First-principles data

Within PBEsol, Si: silicon with 2 B added and 4 Si removed, in charge state −1, structure 3908e3 is found to have a total energy change from the initial state of -3.17 eV.